Sr3Au4Sb2 in C2/m
functional: r²SCAN+rVV10
elastic constant (C11): 89.2 GPa
elastic constant (C12): 51.4 GPa
elastic constant (C13): 36.8 GPa
elastic constant (C22): 129 GPa
elastic constant (C23): 51.3 GPa
elastic constant (C33): 87.1 GPa